Within DFT-PBE, the (110) surface of Hf2Au (space group I4/mmm) (9.1 Å film) (remark: doubtful: it includes the strain energy of another functional's geometry) is found to have a surface energy of 1.91 J m-2. Within DFT-PBE, the Bi2O2Se(101) surface (space group I4/mmm, No. 139) (d_slab = 11.2 Å) is found to have a surface energy of 0.35 J m-2. the BiSb(010) surface (space group P21/m, No. 11) (d_slab = 11.2 Å) was studied in rVV10 (remark: doubtful: it includes the strain energy of another functional's geometry), where its surface energy equals 0.56 J m-2. Within PBE+D3(BJ), the LuF3(10-10) surface (space group P-3m1, No. 164) (d_slab = 13.2 Å) is found to have a surface energy of 0.47 J m-2.